Formula  Space group  Method  Energy by which the lowest direct gap exceeds the band gap with the DD-r2SCANH functional [eV]
2-MnP4  P-1  DD-r2SCANH  0.11
Cd2P2O7  C2/c  DD-r2SCANH with spin-orbit coupling  0.29
Ba2SiSe4  P21/m  DD-r2SCANH with spin-orbit coupling  0.00
KLi2PTe4  I-42m  DD-r2SCANH with spin-orbit coupling  0.00